Relaxed structures from a DFT study of CH3CH2CH2CH adsorbed on Mo/Si-terminated tetragonal MoSi2(110)

They can include metastable forms and reference structures, such as a clean host or a free molecule. Learned potentials proposed many of the starting structures, and made any amorphous part.

A slab (C4H8Mo28Si56), relaxed in rev-vdW-DF2 with the first 42 atoms held:
96
Lattice="12.0174 0 0 -6.0044 10.4182 0 0 0 25" pbc="T T F"
Si 10.746 0.245 6
Mo 8.155 0.744 6
Si 5.564 1.243 6
Si 3.021 1.733 6
Mo 0.43 2.232 6
Si 9.857 2.732 6
Si 7.314 3.222 6
Mo 4.723 3.721 6
Si 2.132 4.22 6
Si -0.411 4.71 6
Mo -3.002 5.209 6
Si 6.424 5.708 6
Si 3.881 6.198 6
Mo 1.29 6.697 6
Si -1.301 7.197 6
Si -3.844 7.686 6
Mo 5.583 8.186 6
Si 2.992 8.685 6
Si 0.449 9.175 6
Mo -2.142 9.674 6
Si -4.733 10.173 6
Mo 0 0 8.274
Si 9.426 0.499 8.274
Si 6.884 0.989 8.274
Mo 4.293 1.488 8.274
Si 1.702 1.988 8.274
Si -0.841 2.477 8.274
Mo 8.585 2.977 8.274
Si 5.994 3.476 8.274
Si 3.451 3.966 8.274
Mo 0.86 4.465 8.274
Si -1.731 4.964 8.274
Si 7.744 5.454 8.274
Mo 5.153 5.953 8.274
Si 2.562 6.452 8.274
Si 0.019 6.942 8.274
Mo -2.572 7.441 8.274
Si 6.854 7.941 8.274
Si 4.312 8.431 8.274
Mo 1.721 8.93 8.274
Si -0.871 9.429 8.274
Si -3.413 9.919 8.274
Mo 8.154 0.733 10.507
Mo 0.429 2.232 10.512
Mo 4.723 3.72 10.519
Mo 1.291 6.697 10.517
Mo 5.585 8.187 10.517
Mo -2.139 9.688 10.503
Si 10.747 0.242 10.562
Si 5.567 1.244 10.56
Si 3.018 1.739 10.562
Si 9.858 2.717 10.572
Si 7.309 3.21 10.568
Si 2.131 4.219 10.572
Si -0.407 4.714 10.558
Mo -3.003 5.213 10.598
Si 6.421 5.715 10.562
Si 3.88 6.197 10.573
Si -1.29 7.212 10.574
Si -3.848 7.706 10.575
Si 2.995 8.679 10.563
Si 0.446 9.175 10.562
Si -4.729 10.178 10.563
Mo 0.005 0.002 12.715
Mo 4.29 1.492 12.71
Mo 8.57 2.882 12.724
Mo 0.851 4.459 12.719
Mo 5.154 5.951 12.722
Mo -2.558 7.505 12.738
Mo 1.723 8.918 12.708
Si 9.413 0.468 12.797
Si 6.889 0.953 12.8
Si 1.68 1.988 12.814
Si -0.813 2.456 12.825
Si 5.961 3.465 12.817
Si 3.464 3.967 12.825
Si 2.538 6.443 12.83
Si 0.053 6.938 12.836
Si 6.82 7.947 12.835
Si 4.338 8.428 12.821
Si -0.892 9.433 12.808
Si -3.391 9.918 12.804
Si -1.701 4.923 12.867
Si 7.693 5.423 12.888
C -2.923 5.611 14.223
H -2.7 6.742 14.533
H 9.031 2.965 14.796
H 7.413 3.569 15.37
C 8.488 3.549 15.604
C 9.043 4.973 15.617
H -1.956 4.969 16.05
H 8.42 5.588 16.292
H 8.306 1.757 16.826
C 8.729 2.769 16.892
H 9.805 2.678 17.104
H 8.256 3.279 17.745

A slab (C4H8Mo28Si56), relaxed in rev-vdW-DF2 with the first 42 atoms held:
96
Lattice="12.0174 0 0 -6.0044 10.4182 0 0 0 25" pbc="T T F"
Si 10.746 0.245 6
Mo 8.155 0.744 6
Si 5.564 1.243 6
Si 3.021 1.733 6
Mo 0.43 2.232 6
Si 9.857 2.732 6
Si 7.314 3.222 6
Mo 4.723 3.721 6
Si 2.132 4.22 6
Si -0.411 4.71 6
Mo -3.002 5.209 6
Si 6.424 5.708 6
Si 3.881 6.198 6
Mo 1.29 6.697 6
Si -1.301 7.197 6
Si -3.844 7.686 6
Mo 5.583 8.186 6
Si 2.992 8.685 6
Si 0.449 9.175 6
Mo -2.142 9.674 6
Si -4.733 10.173 6
Mo 0 0 8.274
Si 9.426 0.499 8.274
Si 6.884 0.989 8.274
Mo 4.293 1.488 8.274
Si 1.702 1.988 8.274
Si -0.841 2.477 8.274
Mo 8.585 2.977 8.274
Si 5.994 3.476 8.274
Si 3.451 3.966 8.274
Mo 0.86 4.465 8.274
Si -1.731 4.964 8.274
Si 7.744 5.454 8.274
Mo 5.153 5.953 8.274
Si 2.562 6.452 8.274
Si 0.019 6.942 8.274
Mo -2.572 7.441 8.274
Si 6.854 7.941 8.274
Si 4.312 8.431 8.274
Mo 1.721 8.93 8.274
Si -0.871 9.429 8.274
Si -3.413 9.919 8.274
Mo 8.149 0.751 10.507
Mo 0.428 2.241 10.509
Mo 4.726 3.725 10.52
Mo -2.997 5.207 10.506
Mo 1.294 6.697 10.523
Si -3.832 7.686 10.543
Mo -2.139 9.67 10.513
Si 10.756 0.245 10.591
Si 5.561 1.24 10.568
Si 3.019 1.733 10.559
Si 9.861 2.731 10.563
Si 7.31 3.224 10.563
Si 2.136 4.221 10.568
Si -0.408 4.712 10.568
Si 6.429 5.702 10.56
Si 3.883 6.204 10.584
Si -1.291 7.193 10.564
Mo 5.578 8.193 10.556
Si 2.998 8.693 10.584
Si 0.444 9.177 10.567
Si -4.732 10.182 10.59
Mo 4.275 1.479 12.715
Mo 8.579 2.977 12.708
Mo 0.867 4.452 12.721
Mo 5.172 5.927 12.743
Mo -2.562 7.422 12.706
Si 6.905 7.904 12.734
Mo 1.715 8.944 12.711
Mo 12.008 0.007 12.801
Si 9.379 0.503 12.771
Si 6.896 0.994 12.823
Si 1.662 1.964 12.796
Si -0.831 2.488 12.825
Si 5.966 3.432 12.816
Si 3.481 3.947 12.815
Si -1.754 4.95 12.812
Si 7.781 5.44 12.801
Si 2.526 6.45 12.832
Si 0.049 6.941 12.83
Si -0.907 9.416 12.842
Si -3.387 9.901 12.834
Si 4.25 8.331 13.074
C 5.072 9.207 14.526
H 4.64 6.123 14.775
H 4.3 9.842 15.004
H 6.873 8.15 15.211
H 6.297 5.768 15.489
C 5.926 8.559 15.617
C 5.268 6.081 15.714
H 4.789 5.284 16.303
H 6.244 9.357 16.311
C 5.23 7.439 16.413
H 4.186 7.729 16.622
H 5.73 7.326 17.391

A slab (C4H8Mo28Si56), relaxed in rev-vdW-DF2 with the first 42 atoms held:
96
Lattice="12.0174 0 0 -6.0044 10.4182 0 0 0 25" pbc="T T F"
Si 10.746 0.245 6
Mo 8.155 0.744 6
Si 5.564 1.243 6
Si 3.021 1.733 6
Mo 0.43 2.232 6
Si 9.857 2.732 6
Si 7.314 3.222 6
Mo 4.723 3.721 6
Si 2.132 4.22 6
Si -0.411 4.71 6
Mo -3.002 5.209 6
Si 6.424 5.708 6
Si 3.881 6.198 6
Mo 1.29 6.697 6
Si -1.301 7.197 6
Si -3.844 7.686 6
Mo 5.583 8.186 6
Si 2.992 8.685 6
Si 0.449 9.175 6
Mo -2.142 9.674 6
Si -4.733 10.173 6
Mo 0 0 8.274
Si 9.426 0.499 8.274
Si 6.884 0.989 8.274
Mo 4.293 1.488 8.274
Si 1.702 1.988 8.274
Si -0.841 2.477 8.274
Mo 8.585 2.977 8.274
Si 5.994 3.476 8.274
Si 3.451 3.966 8.274
Mo 0.86 4.465 8.274
Si -1.731 4.964 8.274
Si 7.744 5.454 8.274
Mo 5.153 5.953 8.274
Si 2.562 6.452 8.274
Si 0.019 6.942 8.274
Mo -2.572 7.441 8.274
Si 6.854 7.941 8.274
Si 4.312 8.431 8.274
Mo 1.721 8.93 8.274
Si -0.871 9.429 8.274
Si -3.413 9.919 8.274
Mo 8.155 0.756 10.505
Mo 0.427 2.219 10.504
Mo 4.721 3.72 10.517
Mo 9.014 5.21 10.517
Mo 5.583 8.187 10.518
Mo -2.14 9.674 10.513
Si 10.742 0.245 10.559
Si 5.563 1.246 10.563
Si 3.017 1.729 10.564
Si 9.859 2.731 10.563
Si 7.31 3.227 10.564
Si 2.137 4.202 10.575
Si -0.423 4.695 10.572
Si 6.425 5.709 10.572
Si 3.884 6.191 10.564
Mo 1.292 6.692 10.596
Si -1.305 7.193 10.556
Si -3.844 7.688 10.573
Si 2.996 8.695 10.568
Si 0.448 9.189 10.571
Si -4.73 10.168 10.562
Mo 4.287 1.486 12.716
Mo 8.582 2.988 12.709
Mo 0.846 4.407 12.736
Mo 5.153 5.956 12.722
Mo -2.563 7.448 12.719
Mo 1.736 9.02 12.719
Mo -6.002 10.416 12.708
Si 9.419 0.532 12.801
Si 6.897 1.016 12.797
Si 1.677 1.991 12.806
Si -0.819 2.475 12.81
Si 5.966 3.478 12.822
Si 3.484 3.962 12.834
Si -1.767 4.968 12.835
Si 7.767 5.465 12.829
Si 6.838 7.942 12.829
Si 4.34 8.447 12.813
Si -0.895 9.45 12.828
Si -3.392 9.918 12.812
Si 2.616 6.497 12.909
Si -0.01 6.983 12.857
C 1.201 6.298 14.226
H 1.002 5.148 14.511
H 1.575 8.886 14.868
H 3.794 7.624 15.523
C 1.119 6.886 15.647
C 1.732 8.282 15.81
H 0.055 6.903 15.944
C 3.205 8.266 16.197
H 3.643 9.275 16.169
H 1.623 6.206 16.358
H 1.157 8.86 16.552
H 3.321 7.87 17.217

A slab (C4H8Mo28Si56), relaxed in rev-vdW-DF2 with the first 42 atoms held:
96
Lattice="12.0174 0 0 -6.0044 10.4182 0 0 0 25" pbc="T T F"
Si 10.746 0.245 6
Mo 8.155 0.744 6
Si 5.564 1.243 6
Si 3.021 1.733 6
Mo 0.43 2.232 6
Si 9.857 2.732 6
Si 7.314 3.222 6
Mo 4.723 3.721 6
Si 2.132 4.22 6
Si -0.411 4.71 6
Mo -3.002 5.209 6
Si 6.424 5.708 6
Si 3.881 6.198 6
Mo 1.29 6.697 6
Si -1.301 7.197 6
Si -3.844 7.686 6
Mo 5.583 8.186 6
Si 2.992 8.685 6
Si 0.449 9.175 6
Mo -2.142 9.674 6
Si -4.733 10.173 6
Mo 0 0 8.274
Si 9.426 0.499 8.274
Si 6.884 0.989 8.274
Mo 4.293 1.488 8.274
Si 1.702 1.988 8.274
Si -0.841 2.477 8.274
Mo 8.585 2.977 8.274
Si 5.994 3.476 8.274
Si 3.451 3.966 8.274
Mo 0.86 4.465 8.274
Si -1.731 4.964 8.274
Si 7.744 5.454 8.274
Mo 5.153 5.953 8.274
Si 2.562 6.452 8.274
Si 0.019 6.942 8.274
Mo -2.572 7.441 8.274
Si 6.854 7.941 8.274
Si 4.312 8.431 8.274
Mo 1.721 8.93 8.274
Si -0.871 9.429 8.274
Si -3.413 9.919 8.274
Mo 8.158 0.74 10.519
Mo 0.42 2.232 10.511
Mo 4.719 3.728 10.507
Mo 9.016 5.203 10.505
Mo 1.299 6.696 10.499
Mo 5.59 8.192 10.532
Si 10.739 0.245 10.569
Si 5.562 1.249 10.598
Si 3.035 1.731 10.589
Si 9.854 2.727 10.572
Si 7.311 3.221 10.56
Si 2.138 4.221 10.56
Si -0.416 4.715 10.556
Si 6.429 5.708 10.563
Si 3.885 6.202 10.565
Si -1.298 7.189 10.557
Si -3.837 7.692 10.577
Si 3 8.681 10.567
Si 0.454 9.172 10.557
Mo -2.141 9.684 10.552
Si -4.721 10.181 10.595
Mo 0 0.017 12.739
Mo 8.567 2.974 12.718
Mo 0.851 4.469 12.7
Mo 5.16 5.941 12.716
Mo -2.552 7.412 12.714
Mo 1.726 8.902 12.714
Si 6.912 0.968 12.835
Mo 4.29 1.502 12.811
Si 1.659 2.008 12.751
Si -0.826 2.497 12.82
Si 5.956 3.452 12.79
Si 3.463 3.976 12.826
Si -1.759 4.936 12.807
Si 7.775 5.448 12.805
Si 2.536 6.436 12.807
Si 0.045 6.931 12.792
Si 6.842 7.915 12.83
Si 4.343 8.417 12.831
Si -0.837 9.375 12.778
Si 9.382 0.488 12.852
Si -3.472 9.81 13.095
C 3.335 0.286 14.547
H -5.673 9.945 14.822
H -1.973 10.024 15.067
H 2.012 1.942 15.155
H -0.269 1.067 15.605
C 2.572 1.094 15.599
C 0.216 0.098 15.788
H 3.317 1.569 16.261
C 1.584 0.267 16.446
H 5.545 9.89 16.381
H -3.978 9.7 16.667
H 1.428 0.769 17.417

A slab (C4H8Mo28Si56), relaxed in rev-vdW-DF2 with the first 42 atoms held:
96
Lattice="12.0174 0 0 -6.0044 10.4182 0 0 0 25" pbc="T T F"
Si 10.746 0.245 6
Mo 8.155 0.744 6
Si 5.564 1.243 6
Si 3.021 1.733 6
Mo 0.43 2.232 6
Si 9.857 2.732 6
Si 7.314 3.222 6
Mo 4.723 3.721 6
Si 2.132 4.22 6
Si -0.411 4.71 6
Mo -3.002 5.209 6
Si 6.424 5.708 6
Si 3.881 6.198 6
Mo 1.29 6.697 6
Si -1.301 7.197 6
Si -3.844 7.686 6
Mo 5.583 8.186 6
Si 2.992 8.685 6
Si 0.449 9.175 6
Mo -2.142 9.674 6
Si -4.733 10.173 6
Mo 0 0 8.274
Si 9.426 0.499 8.274
Si 6.884 0.989 8.274
Mo 4.293 1.488 8.274
Si 1.702 1.988 8.274
Si -0.841 2.477 8.274
Mo 8.585 2.977 8.274
Si 5.994 3.476 8.274
Si 3.451 3.966 8.274
Mo 0.86 4.465 8.274
Si -1.731 4.964 8.274
Si 7.744 5.454 8.274
Mo 5.153 5.953 8.274
Si 2.562 6.452 8.274
Si 0.019 6.942 8.274
Mo -2.572 7.441 8.274
Si 6.854 7.941 8.274
Si 4.312 8.431 8.274
Mo 1.721 8.93 8.274
Si -0.871 9.429 8.274
Si -3.413 9.919 8.274
Mo 0.428 2.232 10.522
Mo 4.726 3.72 10.515
Mo -3.001 5.221 10.5
Mo 1.289 6.686 10.506
Mo 5.583 8.184 10.518
Mo -2.144 9.673 10.521
Si 10.751 0.237 10.555
Mo 8.154 0.735 10.589
Si 5.558 1.239 10.556
Si 3.021 1.735 10.574
Si 9.861 2.743 10.57
Si 7.314 3.235 10.57
Si 2.134 4.214 10.563
Si -0.414 4.71 10.559
Si 6.424 5.71 10.56
Si 3.877 6.192 10.565
Si -1.298 7.194 10.565
Si -3.846 7.69 10.566
Si 2.997 8.665 10.572
Si 0.436 9.159 10.575
Si -4.73 10.173 10.575
Mo 4.3 1.494 12.721
Mo 8.599 3.055 12.713
Mo 0.862 4.464 12.71
Mo 5.151 5.95 12.714
Mo -2.574 7.443 12.712
Mo 1.712 8.882 12.739
Mo 6.009 10.417 12.721
Si 1.68 1.987 12.83
Si -0.818 2.497 12.835
Si 5.976 3.493 12.834
Si 3.475 3.965 12.814
Si -1.739 4.985 12.796
Si 7.757 5.473 12.791
Si 2.536 6.457 12.812
Si 0.045 6.942 12.812
Si 6.826 7.943 12.824
Si 4.343 8.417 12.826
Si -0.906 9.432 12.841
Si -3.385 9.923 12.838
Si 9.48 0.535 12.851
Si 6.846 1.029 12.853
C 8.097 0.388 14.2
H 1.876 9.664 14.517
H 4.81 10.363 15.325
H 8.441 2.083 15.505
C 8.141 1.021 15.603
H 7.114 1.03 16.014
H 10.863 1.5 16.189
C 10.56 0.444 16.279
C 9.072 0.319 16.599
H 2.784 9.671 16.659
H 5.172 10.396 17.061
H 8.881 0.743 17.6
